First-principles data

## sellaite (MgF₂), Cu interstitial defect (Cuᵢ)
DD-RSH-CAM results
distance from the Cu atom to its nearest neighbour, F (charge +3): 1.79 Å
distance from the Cu atom to its nearest neighbour, F (charge +2): 1.83 Å
distance from the Cu atom to its nearest neighbour, F (charge +1): 1.94 Å
distance from the Cu atom to its nearest neighbour, F (charge -1): 2.38 Å

## amorphous In-Ga-Zn oxide (In:Ga:Zn = 10:1:1), O atom (bonded to 4 In at 2.09 to 2.26 Å), defect-free, quenched sample 2
r2SCAN with semicore states results
remark: such values missed their lab check; a learned potential made the glass
quadrupole coupling C_Q of ¹⁷O: 1.13 MHz

## low-density SiO₂ glass, one N2 molecule, solute at rest in its lowest-energy site in one amorphous cell, centred 3.28 Å from the nearest atom of the solute-free host, minimum solute–host separation r(N–O) = 3.17 Å
r2SCAN+rVV10 results
remark: the glass is a bond-switching model
Bader charge of the molecule: 0.00 e
bond length in the molecule: 1.112 Å
largest displacement of an atom of the glass: 0.03 Å
strain energy of the glass: 0.00 eV

## amorphous In-Ga-Zn oxide (In:Ga:Zn = 3:1:1), Ga atom (neighbours O at 1.82, 1.84 and 1.94 Å; H at 1.56 Å; nearest metal In at 3.05 Å; 1.56 Å from the defect) at interstitial H (charge -1; as H on metal; nearest metals Ga at 1.6 Å, Ga at 2.1 Å, Ga at 3.1 Å, In at 3.2 Å and In at 3.2 Å)
HSE06 on r2SCAN geometries results
remark: such values missed their lab check; a learned potential made the glass; usually not the lowest form at this charge
quadrupole coupling C_Q of ⁷¹Ga: 25.2 MHz
field-gradient asymmetry η: 0.58

## TaOF(OH)₄²⁻ ion in water solution, singlet state, octahedral geometry
ωB97M-V/SMD//B3LYP-D4 with no outer waters results
Wiberg bond order from Ta to F: 0.39
Wiberg bond order from Ta to oxo: 1.57
Wiberg bond order from Ta to hydroxide: 0.65

## an O vacancy holding two H in amorphous In-Zn oxide (In:Zn = 1:2), mean over sites
hybrid DFT (HSE06) results
remark: a learned potential made the glass; not checked against measurements
reaction energy per H of filling the vacancy from H2 gas (negative if favourable) (charge 0 when empty and 0 when filled, Fermi level at the conduction band minimum): 0.37 eV
reaction energy per H of filling the vacancy from H2 gas (negative if favourable) (charge +2 when empty and 0 when filled, Fermi level at the conduction band minimum): 0.19 eV

## Al,Ta-codoped polar orthorhombic ZrO₂ (Pca2₁) with 6.25% Al and 6.25% Ta on the cation sites, stress-free, Zr₂₈Al₂Ta₂O₆₄ SQS supercell, one configuration
DFT-PBEsol results
remark: not checked against measurements
lattice constant a: 5.257 Å
lattice constant b: 5.012 Å
lattice constant c: 5.045 Å

## hexagonal PrScO₃ with 4H stacking, cell relaxed at zero pressure
HSE06 on r2SCAN+rVV10 geometries results
remark: not checked against measurements; the 4H hexagonal cell's phonons weren't tested
energy relative to the perovskite phase: 575.8 meV per formula unit

## Al₃Sc (Pm3̄m, no. 221), Co in solid solution, chemical potentials bounded by the elemental phases or spontaneous vacancy formation, competing compounds not considered
DFT (r2SCAN) results
remark: this method missed its lab check
equilibrium activation energy of diffusion by Al vacancies, from its most stable site (Al-rich): 2.94 eV
equilibrium activation energy of diffusion by Al vacancies, from its most stable site (Sc-rich): 2.28 eV

## first transition state in the aqueous cleavage of the Sn-O bond of Sn(OH)3-OSn(OH)3 (a cluster model of SnO2) by H2O2 (keeping its O-O bond), 3 further explicit waters, etchant at 1 mol/L, a path on which the metal first binds the new group; at this point: Sn-O forms
ωB97M-V/SMD//B3LYP-D4 results
Sn-O Wiberg bond order (bond to the leaving group): 0.43
intrinsic atomic orbital charge on the central Sn: 1.99 e
intrinsic atomic orbital charge on the leaving O: -0.85 e

## Zr-doped Σ7 (213̄0)[0001] symmetric tilt grain boundary of hcp Ru, solute coverage of one atom per 0.61 nm²
RPBE results
remark: the same calculation in r2SCAN missed its lab check
segregation energy from a substitutional site in bulk Ru (negative if bound) (most stable site): -2.02 eV

## initially bare Si(100), with buckled dimers (p(2×2)), then modified (added HF: 0.8 per nm²), recoil ejection of SiF from the surface, kick along the outward normal to the group SiF as a whole, which has 3 Si-Si bonds to the surface and whose Si lies 1.49 Å below the highest atom, 1.18 nm² cell at 0 K
r2SCAN+rVV10 on r2SCAN geometries results
remark: the same calculation in r2SCAN missed its lab check on differences between elements' cohesive energies
frozen-atom removal energy (to take neutral SiF far away with every atom frozen): 6.36 eV

## CuAl (C2/m), randomly placed Al vacancies, 6.0 per 100 lattice sites, or 12% of the Al sites
DFT-PBEsol results
density of states at the Fermi level: 0.27 states/(eV atom)

## V_Al on the Al-terminated (100) surface of CsCl-type ScAl, ideal surface with the energetically preferred termination
r2SCAN + transition-state theory with r2SCAN vibrations results
remark: this method missed its lab check on pure metals' adatoms; uses lower magnetic states in which it wasn't relaxed
log10 of the defect's own diffusion coefficient in cm²/s at 300 °C: -12.7
log10 of the surface mass-transport diffusivity δD in cm³/s at 100 °C (stoichiometric crystal): -31.8
log10 of the surface mass-transport diffusivity δD in cm³/s at 300 °C (stoichiometric crystal): -23.9
log10 of the surface mass-transport diffusivity δD in cm³/s at 400 °C (stoichiometric crystal): -21.6

## AuAl₂ (Fm3̄m, no. 225), Cl hopping between interstitial positions
PBEsol + harmonic transition-state theory on rescaled r2SCAN geometries and vibrations results
remark: not checked against measurements; the barrier differs much at the rougher settings that chose the path; most of the impurity would be trapped at vacancies, so a measured diffusivity would be lower; reaching this path from the most stable site may cost more
log10 of the diffusivity in m²/s (100 °C): -10.3
log10 of the diffusivity in m²/s (400 °C): -9.1
log10 of the diffusivity in m²/s (800 °C): -8.5
activation energy of diffusion (Arrhenius slope at 400 °C): 0.20 eV
log10 of the diffusion prefactor D0 in m²/s (400 °C): -7.6

## the aqueous cleavage of the Si-N bond of Si(NH2)2(OH)-N(SiH3)2 (a cluster model of silicon nitride) by F⁻, 3 further explicit waters, etchant at 1 mol/L, associative path
LC-ωPBE-D3(BJ)/SMD//B3LYP-D4 results
remark: this method missed its lab check; the change with temperature is unreliable; ωB97M-V's Si-N barriers are far below those from measured etch rates
log10 of the Eyring rate per bond in s⁻¹ (80 °C, 1 mol/L of etchant): -3.6